We ran PBEsol ΔSCF on HSE06 geometries on an In atom (bonded to 5 O at 2.05 to 2.32 Å; 2.2 Å from the defect's centre; 3.8 Å into the amorphous In3GaZn2O8 from the interface) at an O vacancy with added 2 H (charge +4; 2.1 Å into the amorphous In3GaZn2O8 from the interface) in a stack of amorphous HfO2 film on amorphous In3GaZn2O8 (remark: atoms' shifts narrowly missed their lab check; one small model of the interface; includes a wider rearrangement of the stack; the passivant doesn't stay bonded at the defect) and found that its In 3d BE shift (reference: mean peak position inside the amorphous In3GaZn2O8, defect absent) is 1.20 eV, its In 3d binding energy shift due to initial-state effects, relative to the line averaged over the interior of the amorphous In3GaZn2O8 before the defect is introduced is 1.22 eV and its screening contribution to the In 3d binding-energy shift with respect to the average inside the a-In3GaZn2O8 without the defect is -0.02 eV.
When an In atom (bonded to 3 O at 2.03 to 2.18 Å and 1 In at 2.75 Å; 2.9 Å from the defect's centre; 1.1 Å into the amorphous InGaZnO4 from the interface) at an O vacancy with added H (charge +1; 1.3 Å into the amorphous SiO2 from the interface) in a stack of amorphous SiO2 on amorphous InGaZnO4 is calculated with HSE06 ΔSCF (remark: atoms' shifts narrowly missed their lab check; one small model of the interface; includes a wider rearrangement of the stack; atoms move off their sites; the passivant doesn't stay bonded at the defect; a lower structure may be missing), the change in the same atom's In 3d binding energy on introducing the defect is -0.23 eV.
When an In atom (with a share of the trapped electrons; neighbours O at 2.14, 2.21, 2.25, 2.35 and 2.48 Å; nearest metal In at 2.84 Å; 2.5 Å from the defect) at interstitial H (charge -1; as a hydroxyl; nearest metals In at 2.5 Å, In at 2.5 Å, Zn at 2.5 Å, In at 2.6 Å and In at 2.7 Å) in amorphous In-Ga-Zn oxide (In:Ga:Zn = 5:1:3) is calculated with HSE06 ΔSCF on r²SCAN geometries (remark: not checked against measurements; a learned potential made the glass; it may ionize in a larger cell; metals trap two of the electrons, and in HSE06 such forms are almost never as stable as charge +1; includes a lasting rearrangement of the glass; without the cell's charged background, about 0.2 eV higher per unit of positive charge), the In 3d core-level binding energy shift relative to the In average in the defect-free film is -0.80 eV.
When a Bi_In center in zinc-blende InP (charge +2, atom: In with 4 P at 2.54 to 2.62 Å, 4.2 Å from the defect) is calculated with HSE06 ΔSCF on r²SCAN geometries (remark: such values missed their lab check, which had only other elements; one k-point can split like atoms by about 0.3 eV), the In 3d core-level binding energy shift from the defect-free crystal is 0.55 eV.
When the metal atom (of those within 4 Å) whose 1s level changes most at an O vacancy (charge +2) in a-InGaZnO4 obtained at a quenching rate of 3 K ps⁻¹ is calculated with r²SCAN ΔSCF (remark: not checked against measurements; a learned potential made the glass; without the cell's charged background, about 0.2 eV higher per unit of positive charge; some sites include a lasting rearrangement of the glass), the mean In 3d core-level binding-energy shift over 15 In sites (relative to the In mean in the defect-free film) is 0.31 eV, the lowest In 3d chemical shift from the mean indium binding energy in the defect-free film (15 sites where the atom is indium) is -0.02 eV, the In 3d BE shift vs. the defect-free film's In mean (highest of 15 sites occupied by In) is 0.94 eV, the In 3d ⟨ΔEb⟩ over the 5 sites with bonds to 4 O (zero at the mean In binding energy of the film without defects) is 0.42 eV, the In 3d ⟨ΔEb⟩ over the 7 sites with bonds to 5 O (zero at the mean In binding energy of the film without defects) is 0.28 eV and the In 3d ⟨ΔEb⟩ over the 3 sites with bonds to 6 O (zero at the mean In binding energy of the film without defects) is 0.22 eV.
When an In atom (bonded to 6 O at 2.12 to 2.23 Å; 3.8 Å from the defect's centre; 2.1 Å into the amorphous In2O3 from the interface) at an In vacancy with added 3 H (charge 0; 3.4 Å into the amorphous In2O3 from the interface) in a stack of amorphous HfO2 film on amorphous In2O3 is calculated with HSE06 ΔSCF (remark: atoms' shifts narrowly missed their lab check; one small model of the interface; includes a wider rearrangement of the stack), the change in the same atom's In 3d binding energy on introducing the defect is 0.27 eV.
When an In atom (with a share of the trapped electrons; neighbours O at 2.09, 2.12 and 2.22 Å; nearest metal Ga at 2.74 Å; 1.74 Å from the defect) at an O vacancy with one H 3.6 Å away (charge -1; as H on metal; the missing O was bonded to 3 In; the metals nearest to the vacant site are Ga at 1.7 Å, In at 1.7 Å, In at 2.3 Å, In at 3.1 Å and In at 3.1 Å) in a-In–Ga–Zn–O with cation ratio In:Ga:Zn = 3:1:1 is calculated with r²SCAN ΔSCF (remark: not checked against measurements; a learned potential made the glass; it may ionize in a larger cell; metals trap two of the electrons, and in HSE06 such forms are almost never as stable as charge +1; without the cell's charged background, about 0.2 eV higher per unit of positive charge), the In 3d core-level binding energy shift relative to the In average in the defect-free film is -0.35 eV.
When an In atom (neighbours O at 2.08, 2.12, 2.25 and 2.27 Å; H at 1.75 Å; nearest metal Ga at 3.28 Å; 1.75 Å from the defect) at an O vacancy with one H 2.9 Å away (charge -1; as H on metal; the missing O was bonded to 1 In and 2 Ga; the metals nearest to the vacant site are Ga at 1.4 Å, Ga at 1.6 Å, In at 2.2 Å, Ga at 2.8 Å and Ga at 3.5 Å) in amorphous In-Ga-Zn oxide (In:Ga:Zn = 2:3:1) is calculated with HSE06 ΔSCF on r²SCAN geometries (remark: not checked against measurements; a learned potential made the glass; metals trap two of the electrons, and in HSE06 such forms are almost never as stable as charge +1; without the cell's charged background, about 0.2 eV higher per unit of positive charge), the In 3d core-level binding energy shift relative to the In average in the defect-free film is -0.12 eV.